{"formula": "α-cristobalite SiO2(101) with 2.4 OSiMe3 and 2.4 OH per nm²", "case": "reacted acetone (turned into C4H9O (with CH3 from the slab, on Si)), coverage 0.61 per nm²", "xc": "r²SCAN on r²SCAN+rVV10 geometries", "remark": "one of several forms of this termination; other products may be lower", "adsorbate-induced vacuum level shift relative to the adsorbate-free surface [eV]": 0.11}